Computed values

We ran DD-PBE0 on HSE06 geometries on F at the C position (F_C) in 4H-SiC in P63mc (4H polytype, charge 0, spin 1/2, on the quasi-cubic site of C, about Cs symmetry, nucleus: F with 1 Si at 1.65 Å, part of the defect, 2.27 Å from the atom with the most spin) and found that its ¹⁹F isotropic hfc constant is 155 MHz, its b(¹⁹F) in A∥ = a + 2b is 15.6 MHz and its net spin within the atom's Voronoi cell is 0.019 electrons.